Relaxed structures from a DFT study of these cases:
- an O vacancy with 2 N in place of 2 O beside it near the interface of amorphous Al2O3 on β-Ga2O3(-201)
- an O vacancy near the interface of amorphous Al2O3 on β-Ga2O3(-201)

They can include metastable forms and reference structures, such as a clean host or a free molecule. Learned potentials proposed many of the starting structures, and made any amorphous part.

A periodic cell (Al48Ga60N2O159, charge +2, net moment 2 μB), relaxed in r2SCAN:
269
Lattice="10.5862 0 0 0.3246 10.5813 0 0 0 25.3893" pbc="T T T"
Al 0.457 9.905 0.043
Ga 5.967 8.668 0.138
Ga 3.678 6.647 0.224
Ga 7.83 0.129 0.446
Ga 9.878 2.24 0.366
Ga 1.69 4.225 0.442
O 3.379 4.845 0.82
O 5.445 6.934 0.801
O 0.991 2.659 1.089
O 0.398 5.502 1.079
O 7.599 9.063 1.052
O 4.761 9.944 1.112
O 9.59 0.457 1.194
O 3.883 1.902 1.241
O 6.208 4.002 1.155
O 8.387 6.125 1.178
O 6.648 1.424 1.266
O 2.612 7.683 1.292
O 10.49 8.481 1.322
O 1.849 10.418 1.323
O 8.832 3.376 1.432
Ga 6.467 5.879 2.027
Ga 4.346 3.756 2.087
Ga 2.085 1.596 2.238
Ga 1.045 7.175 2.248
Ga 8.696 8.017 2.199
Ga 3.216 9.266 2.173
Ga 5.075 0.788 2.422
Ga 7.279 2.895 2.479
Ga 9.394 4.938 2.489
Ga 10.852 10.108 2.643
O 4.949 5.301 3.134
O 2.776 3.203 3.176
O 7.13 7.354 3.174
O 3.327 0.384 3.308
O 5.516 2.522 3.34
O 9.909 6.709 3.267
O 7.675 4.632 3.367
O 2.081 6.032 3.445
O 4.293 8.191 3.436
O 1.502 8.829 3.418
O 0.64 1.072 3.507
O 9.27 9.443 3.473
O 6.462 10.261 3.529
O 8.33 1.77 3.617
O 10.533 3.93 3.594
Ga 3.798 6.493 3.956
Ga 5.998 8.536 4.018
Ga 1.675 4.355 4.075
Ga 7.805 0.103 4.162
Ga 10.017 2.263 4.157
Ga 9.783 6.886 5.13
Ga 3.217 0.537 5.156
Ga 5.404 2.66 5.191
Ga 7.582 4.773 5.212
Ga 1.41 8.964 5.252
O 4.911 0.981 5.747
O 9.282 5.22 5.748
O 7.091 3.095 5.786
O 0.867 7.298 5.768
O 3.086 9.458 5.784
O 1.519 4.5 5.949
O 6.436 5.977 5.947
O 3.69 6.618 5.876
O 5.886 8.727 5.912
O 7.719 0.277 6.013
O 2.097 1.725 5.998
O 9.892 2.399 6.016
O 4.259 3.852 5.964
O 8.64 8.057 5.955
O 10.826 10.175 6.011
Ga 4.885 5.404 6.939
Ga 4.132 8.366 6.941
Ga 0.525 1.154 6.99
Ga 8.139 2.041 7.03
Ga 2.708 3.277 6.975
Ga 10.312 4.163 6.989
Ga 1.931 6.247 6.956
Ga 7.089 7.49 6.952
Ga 9.262 9.592 6.977
Ga 6.286 10.493 6.965
O 9.351 0.802 8.049
O 6.579 1.445 8.045
O 0.946 2.923 8.008
O 8.766 3.583 8.049
O 3.139 5.044 8.004
O 0.384 5.672 8.026
O 5.312 7.148 7.98
O 2.56 7.795 7.971
O 7.511 9.23 7.973
O 4.756 9.915 8.013
O 5.929 4.37 8.233
O 1.547 0.101 8.259
O 3.743 2.242 8.257
O 8.106 6.439 8.251
O 10.271 8.555 8.263
Ga 3.256 0.54 8.729
Ga 1.402 8.975 8.749
Ga 5.448 2.692 8.759
Ga 7.617 4.773 8.844
Ga 9.807 6.86 8.797
Ga 0.804 3.112 9.839
Ga 5.216 7.281 9.833
Ga 7.429 9.372 9.806
Ga 9.252 0.976 9.893
Ga 3.02 5.205 9.857
O 6.902 7.718 10.439
O 0.367 1.437 10.502
O 2.496 3.527 10.452
O 4.699 5.637 10.477
O 9.066 9.891 10.516
N 5.947 0.03 10.617
O 3.138 0.705 10.626
O 5.375 2.857 10.648
O 10.248 4.308 10.633
O 4.024 8.462 10.601
O 1.274 9.126 10.623
O 8.131 2.208 10.683
O 7.492 4.909 10.733
O 1.846 6.385 10.654
O 9.682 7.04 10.676
Ga 3.651 2.491 11.538
Ga 1.407 0.256 11.576
Ga 2.477 7.906 11.626
Ga 4.683 9.994 11.553
Ga 6.556 1.612 11.655
Ga 8.745 3.717 11.717
Ga 0.292 5.82 11.676
Ga 7.92 6.679 11.708
Ga 10.111 8.777 11.688
Ga 5.753 4.588 11.764
O 2.87 9.643 12.65
O 4.813 1.279 12.681
O 4.16 4.01 12.675
O 6.358 6.131 12.738
O 8.556 8.2 12.729
O 10.801 10.327 12.685
O 1.357 4.743 12.844
O 9.14 5.452 12.776
O 0.675 7.591 12.793
O 5.697 8.991 12.835
N 7.593 0.538 12.896
O 2.3 1.792 12.895
O 9.88 2.657 12.853
O 6.976 3.314 12.922
O 3.461 6.932 12.95
Ga 9.342 0.991 13.396
Ga 0.994 3.048 13.362
Ga 5.167 7.346 13.415
Ga 7.386 9.41 13.429
Ga 3.015 5.234 13.456
Al 3.799 1.3 14.08
Al 2.624 9.721 14.424
Al 9.137 5.585 14.57
Al 0.452 7.742 14.594
Al 6.965 3.5 14.728
O 4.249 10.269 14.85
O 10.734 6.081 15.112
O 1.273 0.358 15.177
O 9.216 1.228 15.222
O 0.903 3.038 15.19
O 8.658 3.985 15.151
O 5.621 4.623 15.2
O 2.024 8.288 15.203
O 2.882 5.174 15.269
O 7.939 6.721 15.275
O 5.258 7.469 15.274
O 7.166 9.6 15.277
O 3.493 2.396 15.403
O 9.861 8.864 15.452
Al 6.331 6.176 15.92
Al 9.898 2.888 16.014
Al 1.854 1.79 16.117
Al 4.01 3.993 16.101
Al 5.386 9.116 16.11
O 6.895 2.368 16.151
Al 10.403 10.505 16.231
Al 7.009 0.578 16.272
Al 1.356 5.267 16.429
Al 8.392 8.161 16.378
O 5.452 0.118 17.025
Al 2.192 8.407 17.018
O 10.527 4.255 17.129
O 0.091 1.562 17.163
O 3.827 9.086 17.236
O 6.707 8.103 17.301
O 8.639 10.578 17.317
O 2.578 4.245 17.418
O 6.831 5.287 17.354
O 1.404 6.856 17.364
O 0.93 9.618 17.458
O 2.543 1.106 17.634
O 4.959 3.583 17.658
O 9.234 7.15 17.683
Al 6.754 3.415 17.845
Al 3.97 0.134 17.963
Al 8.177 5.842 18.335
Al 0.985 0.55 18.363
Al 3.7 4.147 18.741
O 8.427 4.054 18.673
Al 0.239 7.357 18.731
Al 10.203 4.021 18.841
Al 7.761 0.501 18.976
O 6.614 1.907 18.955
Al 6.603 8.207 19.107
O 10.573 5.681 19.547
O 2.057 7.891 19.612
O 4.37 0.435 19.673
O 4.119 5.568 19.666
O 7.465 6.715 19.702
O 4.893 8.329 19.69
O 7.521 9.567 19.732
O 0.457 2.819 19.82
O 10.253 8.553 19.925
O 1.14 0.144 19.993
O 9.13 0.667 19.97
O 3.451 2.922 19.984
Al 3.565 7.18 20.137
Al 5.21 2.076 20.231
Al 1.912 3.031 20.827
Al 4.412 9.698 20.811
O 5.807 3.7 20.913
Al 1.207 9.064 20.862
Al 9.045 9.539 20.939
Al 10.523 1.226 20.984
Al 5.002 5.277 21.324
Al 0.274 5.761 21.308
Al 7.955 6.45 21.407
O 1.628 4.622 21.655
O 9.194 5.175 21.824
O 4.066 6.843 21.807
O 2.906 9.387 21.764
O 5.438 1.451 21.918
O 8.62 7.98 21.943
O 1.543 1.795 21.97
O 0.87 7.273 21.983
O 10.59 10.176 21.957
O 6.375 6.209 22.073
O 5.542 9.287 22.086
O 9.484 2.169 22.263
O 8.135 10.505 22.337
Al 5.595 3.1 22.743
O 4.26 4.354 22.716
Al 6.148 0.044 22.758
Al 5.464 7.615 22.844
Al 8.87 3.693 22.922
Al 2.629 4.73 23.161
Al 9.238 0.612 23.262
O 7.167 3.668 23.481
Al 3.084 9.377 23.566
Al 1.724 1.692 23.702
Al 0.962 7.334 23.725
Al 8.607 8.251 23.704
O 6.899 7.928 24.005
O 3.04 0.499 24.101
O 2.049 3.383 24.15
O 2.179 6.101 24.205
O 9.852 7.004 24.242
O 4.25 8.128 24.196
O 1.506 8.916 24.26
O 0.225 0.995 24.374
O 5.25 2.377 24.384
O 9.738 4.121 24.418
O 9.395 9.694 24.427
O 6.18 10.469 24.505
O 8.249 1.648 24.687
Al 6.789 2.847 25.144
Al 4.471 0.939 25.154
Al 9.575 5.63 25.313

A periodic cell (Al48Ga60N2O159), relaxed in r2SCAN:
269
Lattice="10.5862 0 0 0.3246 10.5813 0 0 0 25.3893" pbc="T T T"
Al 0.463 9.901 0.043
Ga 5.968 8.668 0.131
Ga 3.679 6.646 0.23
Ga 7.833 0.13 0.448
Ga 9.879 2.236 0.367
Ga 1.697 4.22 0.454
O 3.387 4.841 0.818
O 5.452 6.929 0.787
O 7.607 9.058 1.034
O 0.996 2.648 1.082
O 0.404 5.498 1.072
O 4.762 9.945 1.11
O 9.595 0.453 1.187
O 3.885 1.901 1.245
O 6.209 4.001 1.155
O 8.395 6.125 1.169
O 6.649 1.426 1.261
O 2.612 7.686 1.288
O 10.498 8.477 1.312
O 1.852 10.415 1.322
O 8.829 3.379 1.422
Ga 6.47 5.878 2.031
Ga 4.349 3.757 2.103
Ga 2.088 1.595 2.248
Ga 8.702 8.014 2.194
Ga 3.22 9.265 2.186
Ga 1.052 7.178 2.264
Ga 5.073 0.792 2.439
Ga 7.281 2.897 2.491
Ga 9.4 4.939 2.493
Ga 10.857 10.108 2.643
O 4.95 5.306 3.131
O 2.772 3.209 3.169
O 7.132 7.356 3.158
O 3.327 0.383 3.314
O 5.518 2.525 3.346
O 9.914 6.71 3.264
O 7.678 4.642 3.359
O 2.095 6.021 3.434
O 4.306 8.177 3.418
O 1.501 8.827 3.418
O 0.64 1.074 3.499
O 9.271 9.441 3.453
O 6.477 10.249 3.503
O 8.348 1.757 3.592
O 10.546 3.921 3.577
Ga 3.803 6.49 3.982
Ga 6.004 8.531 4.027
Ga 1.679 4.355 4.101
Ga 7.811 0.097 4.168
Ga 10.023 2.263 4.17
Ga 9.782 6.892 5.144
Ga 3.222 0.532 5.182
Ga 5.414 2.659 5.221
Ga 7.584 4.79 5.216
Ga 1.4 8.966 5.266
O 4.932 0.963 5.715
O 7.121 3.095 5.734
O 9.298 5.212 5.723
O 0.882 7.282 5.742
O 3.092 9.434 5.742
O 3.692 6.606 5.883
O 8.636 8.067 5.942
O 5.888 8.714 5.899
O 7.734 0.275 5.998
O 2.103 1.732 6.001
O 9.908 2.406 6.015
O 4.256 3.852 5.966
O 1.526 4.497 5.961
O 6.432 5.976 5.957
O 10.823 10.186 6.002
Ga 4.125 8.359 6.941
Ga 0.537 1.152 7.021
Ga 8.155 2.058 7.02
Ga 2.728 3.264 7.023
Ga 10.318 4.171 7.007
Ga 4.895 5.384 6.985
Ga 1.928 6.247 6.977
Ga 7.085 7.507 6.973
Ga 9.253 9.605 7.002
Ga 6.293 10.498 6.992
O 9.365 0.817 8.043
O 6.597 1.484 7.958
O 0.953 2.93 8.021
O 8.767 3.601 8.036
O 3.134 5.043 8.021
O 0.372 5.689 8.024
O 5.303 7.138 7.982
O 2.547 7.801 7.963
O 7.504 9.24 7.974
O 4.726 9.905 7.95
O 1.583 0.092 8.245
O 5.931 4.314 8.24
O 8.113 6.431 8.219
O 10.296 8.543 8.22
O 3.78 2.219 8.274
Ga 3.296 0.522 8.794
Ga 7.602 4.78 8.849
Ga 9.792 6.88 8.816
Ga 1.403 8.989 8.776
Ga 5.489 2.616 8.871
Ga 5.205 7.301 9.848
Ga 9.234 0.979 9.908
Ga 0.79 3.119 9.864
Ga 3.016 5.215 9.89
Ga 7.338 9.479 9.851
O 6.893 7.748 10.402
O 9.068 9.876 10.437
N 5.861 0.17 10.483
O 0.352 1.443 10.491
O 2.487 3.534 10.458
O 4.693 5.657 10.481
O 10.229 4.315 10.645
O 4 8.487 10.595
O 1.242 9.138 10.634
O 3.061 0.708 10.654
O 8.111 2.188 10.721
O 5.383 2.917 10.709
O 7.501 4.957 10.714
O 1.834 6.399 10.674
O 9.67 7.059 10.678
Ga 4.76 10.041 11.469
Ga 1.366 0.282 11.632
Ga 3.648 2.5 11.55
Ga 2.457 7.945 11.647
Ga 6.554 1.471 11.709
Ga 8.691 3.73 11.734
Ga 0.264 5.837 11.69
Ga 7.891 6.733 11.705
Ga 10.063 8.821 11.695
Ga 5.757 4.589 11.788
O 4.724 1.306 12.654
O 4.132 4.034 12.686
O 6.332 6.183 12.72
O 8.491 8.287 12.692
O 2.777 9.629 12.683
O 10.693 10.39 12.67
O 9.14 5.503 12.778
O 0.636 7.609 12.808
O 2.239 1.788 12.913
O 9.83 2.668 12.871
O 7.011 3.482 12.897
O 1.326 4.747 12.862
O 5.646 9.034 12.852
O 3.436 6.949 12.967
N 7.341 0.785 13.347
Ga 9.174 1.018 13.401
Ga 0.945 3.044 13.367
Ga 5.148 7.387 13.411
Ga 7.341 9.546 13.392
Ga 2.991 5.245 13.458
Al 3.773 1.273 14.075
Al 2.631 9.692 14.444
Al 9.152 5.556 14.565
Al 0.467 7.722 14.603
Al 7.004 3.412 14.687
O 4.24 10.26 14.861
O 8.685 3.954 15.146
O 10.748 6.059 15.128
O 1.274 0.318 15.218
O 0.912 3.033 15.206
O 5.633 4.536 15.182
O 2.047 8.251 15.225
O 9.273 1.222 15.273
O 2.893 5.164 15.281
O 7.951 6.668 15.281
O 5.262 7.415 15.284
O 7.227 9.423 15.305
O 3.488 2.375 15.402
O 9.902 8.839 15.462
Al 6.336 6.091 15.849
Al 9.909 2.86 16.025
Al 7.119 0.563 16.069
Al 1.861 1.778 16.121
Al 4.022 3.962 16.08
Al 5.473 9.052 16.135
O 6.961 2.374 16.197
Al 10.46 10.477 16.215
Al 8.368 8.171 16.324
Al 1.361 5.243 16.427
O 5.532 0.119 16.944
Al 2.243 8.373 17.027
O 10.527 4.242 17.141
O 0.153 1.551 17.199
O 3.883 9.066 17.246
O 6.806 5.267 17.335
O 6.704 8.081 17.336
O 8.655 10.55 17.272
O 2.573 4.217 17.423
O 1.427 6.833 17.384
O 0.973 9.575 17.477
O 2.599 1.083 17.623
O 4.955 3.553 17.658
O 9.226 7.149 17.669
Al 6.759 3.383 17.805
Al 4.056 0.141 17.894
Al 1.054 0.509 18.342
Al 8.147 5.847 18.295
Al 3.702 4.129 18.733
O 8.419 4.074 18.678
Al 10.803 7.363 18.696
Al 10.191 4.037 18.846
Al 7.751 0.481 18.904
O 6.62 1.906 18.966
Al 6.608 8.194 19.11
O 10.586 5.694 19.549
O 4.404 0.421 19.637
O 2.082 7.91 19.624
O 4.115 5.55 19.675
O 7.467 6.701 19.697
O 4.907 8.305 19.711
O 7.52 9.562 19.723
O 0.43 2.848 19.857
O 10.261 8.556 19.916
O 1.132 0.165 19.991
O 9.095 0.661 19.959
O 3.45 2.914 19.993
Al 3.572 7.168 20.14
Al 5.229 2.066 20.217
Al 1.908 3.035 20.829
Al 1.211 9.076 20.846
Al 4.418 9.697 20.786
O 5.809 3.691 20.929
Al 9.039 9.553 20.911
Al 10.498 1.242 20.952
Al 5.004 5.267 21.326
Al 0.281 5.769 21.301
Al 7.96 6.445 21.392
O 1.635 4.63 21.662
O 9.199 5.176 21.824
O 4.064 6.831 21.816
O 2.913 9.405 21.758
O 5.433 1.443 21.917
O 8.623 7.978 21.927
O 10.584 10.185 21.942
O 1.539 1.802 21.974
O 0.874 7.277 21.985
O 6.379 6.208 22.067
O 5.537 9.287 22.079
O 9.471 2.167 22.259
O 8.133 10.493 22.344
Al 5.595 3.092 22.743
O 4.265 4.352 22.729
Al 6.145 0.039 22.753
Al 5.466 7.615 22.835
Al 8.868 3.695 22.918
Al 2.634 4.735 23.165
Al 9.245 0.607 23.251
O 7.168 3.665 23.485
Al 3.092 9.385 23.556
Al 1.725 1.697 23.7
Al 0.967 7.338 23.723
Al 8.612 8.257 23.686
O 6.903 7.931 23.994
O 3.042 0.505 24.104
O 2.051 3.388 24.154
O 2.187 6.109 24.206
O 9.856 7.006 24.235
O 4.256 8.136 24.191
O 1.514 8.921 24.253
O 0.227 0.996 24.37
O 5.253 2.371 24.387
O 9.739 4.123 24.41
O 9.407 9.69 24.419
O 6.177 10.466 24.501
O 8.252 1.643 24.685
Al 4.474 0.934 25.163
Al 6.791 2.843 25.152
Al 9.582 5.631 25.309

A periodic cell (Al48Ga60N2O159, net moment 2 μB), relaxed in r2SCAN:
269
Lattice="10.5862 0 0 0.3246 10.5813 0 0 0 25.3893" pbc="T T T"
Al 0.461 9.932 0.03
Ga 5.97 8.676 0.126
Ga 3.677 6.656 0.217
Ga 9.877 2.253 0.346
Ga 7.828 0.139 0.42
Ga 1.687 4.235 0.441
O 3.375 4.854 0.828
O 5.446 6.938 0.792
O 7.602 9.074 1.043
O 0.982 2.672 1.091
O 0.395 5.514 1.077
O 4.763 9.947 1.109
O 9.591 0.465 1.182
O 3.879 1.907 1.242
O 6.204 4.015 1.165
O 8.385 6.13 1.168
O 6.651 1.427 1.272
O 2.61 7.688 1.29
O 10.487 8.488 1.317
O 1.848 10.425 1.319
O 8.811 3.381 1.414
Ga 6.455 5.88 2.025
Ga 4.339 3.757 2.087
Ga 2.076 1.598 2.231
Ga 1.038 7.181 2.247
Ga 8.689 8.021 2.19
Ga 3.213 9.272 2.168
Ga 5.069 0.786 2.42
Ga 7.27 2.892 2.484
Ga 9.38 4.941 2.48
Ga 10.841 10.108 2.632
O 4.938 5.304 3.134
O 2.764 3.204 3.169
O 7.12 7.356 3.162
O 3.316 0.381 3.302
O 5.503 2.521 3.337
O 9.894 6.71 3.264
O 7.665 4.631 3.364
O 2.071 6.027 3.432
O 4.286 8.186 3.424
O 1.489 8.829 3.414
O 0.627 1.073 3.491
O 9.258 9.444 3.46
O 6.453 10.252 3.519
O 8.324 1.762 3.607
O 10.52 3.925 3.575
Ga 3.783 6.493 3.957
Ga 5.987 8.531 4.02
Ga 1.659 4.353 4.07
Ga 7.793 0.098 4.162
Ga 10.009 2.26 4.154
Ga 9.754 6.879 5.133
Ga 3.188 0.526 5.156
Ga 5.372 2.65 5.192
Ga 7.556 4.766 5.212
Ga 1.382 8.955 5.254
O 4.888 0.963 5.726
O 9.261 5.205 5.734
O 0.848 7.279 5.747
O 7.067 3.081 5.764
O 3.067 9.438 5.764
O 4.219 3.847 5.936
O 1.488 4.491 5.935
O 6.405 5.972 5.933
O 3.663 6.612 5.866
O 8.607 8.057 5.939
O 5.859 8.718 5.905
O 7.681 0.263 6.004
O 2.05 1.719 5.957
O 9.862 2.389 6.003
O 10.787 10.168 5.98
Ga 4.848 5.395 6.932
Ga 0.496 1.136 6.987
Ga 8.101 2.024 7.024
Ga 2.667 3.259 6.962
Ga 10.282 4.142 6.993
Ga 1.898 6.236 6.96
Ga 7.057 7.487 6.954
Ga 4.1 8.359 6.951
Ga 9.236 9.583 6.985
Ga 6.253 10.481 6.973
O 9.307 0.774 8.011
O 6.533 1.44 8.03
O 0.91 2.899 7.991
O 8.726 3.566 8.029
O 3.107 5.027 7.981
O 0.354 5.652 8.014
O 5.283 7.136 7.971
O 2.531 7.78 7.967
O 7.473 9.22 7.978
O 4.723 9.9 8.007
O 1.533 0.058 8.211
O 3.705 2.194 8.187
O 5.897 4.34 8.19
O 8.096 6.42 8.205
O 10.275 8.514 8.218
Ga 5.379 2.676 8.746
Ga 3.22 0.515 8.763
Ga 7.577 4.768 8.814
Ga 9.784 6.842 8.805
Ga 1.381 8.957 8.787
Ga 0.784 3.042 9.849
Ga 2.978 5.16 9.849
Ga 5.181 7.272 9.839
Ga 7.404 9.324 9.836
Ga 9.203 0.896 9.871
O 0.312 1.353 10.397
O 2.484 3.476 10.386
O 4.673 5.601 10.407
O 6.889 7.653 10.402
O 9.085 9.784 10.413
O 3.116 0.652 10.62
O 5.261 2.811 10.609
O 10.215 4.225 10.645
O 4.014 8.437 10.633
O 1.27 9.085 10.645
O 8.051 2.086 10.677
O 7.472 4.881 10.677
O 1.832 6.333 10.675
O 9.68 6.976 10.67
N 6.279 10.552 10.722
Ga 1.326 0.282 11.648
Ga 6.421 1.638 11.603
Ga 4.627 9.991 11.64
Ga 3.492 2.435 11.665
Ga 8.677 3.652 11.673
Ga 5.679 4.577 11.693
Ga 0.267 5.751 11.697
Ga 7.901 6.648 11.732
Ga 2.47 7.866 11.672
Ga 10.104 8.723 11.69
O 1.956 1.814 12.633
O 4.114 3.987 12.638
O 10.671 10.3 12.631
O 4.701 1.222 12.709
O 6.905 3.29 12.707
O 6.328 6.084 12.7
O 8.522 8.208 12.658
O 2.877 9.618 12.673
O 9.117 5.411 12.782
O 0.703 7.523 12.795
O 9.633 2.502 12.856
O 1.283 4.647 12.864
O 5.763 8.99 12.85
O 3.5 6.862 12.953
Ga 8.998 0.796 13.323
Ga 0.748 2.96 13.396
Ga 7.482 9.565 13.38
Ga 2.955 5.167 13.459
Ga 5.21 7.336 13.461
Al 2.793 9.716 14.447
Al 4.626 1.199 14.507
Al 6.9 3.418 14.52
Al 9.151 5.495 14.612
Al 0.579 7.628 14.611
N 6.359 1.694 14.926
O 4.442 10.136 14.939
O 8.557 3.88 15.075
O 0.202 5.964 15.12
O 1.31 0.236 15.155
O 9.119 0.961 15.192
O 0.732 2.909 15.224
O 5.67 4.545 15.208
O 2.18 8.217 15.165
O 2.881 5.051 15.267
O 8.023 6.669 15.323
O 5.34 7.382 15.309
O 7.3 9.456 15.259
O 3.515 2.31 15.363
O 10.011 8.739 15.4
Al 6.437 6.087 15.936
Al 1.852 1.713 16.024
Al 7.374 0.613 16.108
Al 4.065 3.899 16.094
Al 9.646 2.714 16.206
Al 5.584 9.055 16.154
Al 10.539 10.342 16.155
Al 8.474 8.28 16.412
Al 1.363 5.146 16.451
Al 2.36 8.295 16.973
O 5.662 0.114 17.072
O 0.13 1.367 17.128
O 7.991 2.236 17.085
O 10.483 4.166 17.188
O 6.753 8.056 17.334
O 3.965 9.037 17.263
O 8.751 10.174 17.252
O 2.654 4.163 17.43
O 6.935 5.236 17.397
O 1.515 6.771 17.351
O 1.058 9.443 17.456
O 2.619 1.025 17.555
O 5.099 3.502 17.656
O 9.319 7.176 17.702
Al 4.106 0.127 17.921
Al 6.981 3.391 18.092
Al 1.091 0.412 18.29
Al 8.215 5.932 18.364
Al 3.818 4.099 18.722
Al 0.33 7.412 18.687
Al 7.797 0.532 18.813
Al 10.22 4.091 18.919
O 8.467 4.244 18.992
Al 6.631 8.26 19.108
O 6.623 1.906 19.174
O 10.708 5.734 19.558
O 2.108 7.894 19.63
O 4.372 0.428 19.674
O 4.18 5.546 19.662
O 7.486 6.796 19.722
O 4.929 8.324 19.719
O 7.543 9.625 19.706
O 9.14 0.68 19.897
O 0.466 2.862 19.864
O 10.302 8.573 19.925
O 1.167 0.16 19.962
O 3.492 2.926 20.004
Al 3.612 7.16 20.115
Al 5.216 2.05 20.285
Al 1.943 3.056 20.822
Al 4.413 9.697 20.8
Al 10.527 1.265 20.903
Al 1.231 9.091 20.853
Al 9.055 9.596 20.863
O 5.817 3.705 20.979
Al 5.033 5.285 21.343
Al 0.33 5.809 21.305
Al 7.989 6.486 21.395
O 1.668 4.647 21.674
O 9.244 5.229 21.843
O 4.088 6.847 21.805
O 2.914 9.415 21.775
O 8.643 8.024 21.927
O 10.599 10.23 21.926
O 5.395 1.463 21.986
O 1.575 1.813 21.96
O 0.905 7.313 22.006
O 6.411 6.228 22.079
O 5.541 9.304 22.094
O 9.497 2.201 22.244
O 8.142 10.537 22.326
Al 6.158 0.056 22.752
Al 5.609 3.124 22.769
O 4.293 4.399 22.775
Al 5.483 7.628 22.829
Al 8.893 3.728 22.901
Al 9.261 0.635 23.215
Al 2.65 4.749 23.174
O 7.195 3.696 23.499
Al 3.102 9.399 23.562
Al 1.738 1.709 23.683
Al 0.976 7.36 23.738
Al 8.624 8.284 23.675
O 6.916 7.951 23.999
O 3.054 0.52 24.11
O 2.062 3.396 24.157
O 2.189 6.12 24.223
O 9.863 7.033 24.246
O 4.265 8.144 24.195
O 1.524 8.941 24.27
O 0.237 1.018 24.365
O 5.273 2.41 24.417
O 9.754 4.136 24.417
O 9.411 9.719 24.41
O 6.199 10.488 24.51
O 8.258 1.664 24.685
Al 4.489 0.964 25.15
Al 6.822 2.876 25.152
Al 9.579 5.65 25.302
